DFT results

DFT (PBEsol) gives Nb8SnAu3C4 (Imm2) a DOS near EF (about ±0.4 eV) of 0.453 states/eV per atom, a maximum zone-centre phonon frequency ω_max of the modelled cell of 674.0 cm-1 and a formation energy referenced to the P63/mmc phases of Nb2AuC and Nb2SnC of -26.41 meV/atom.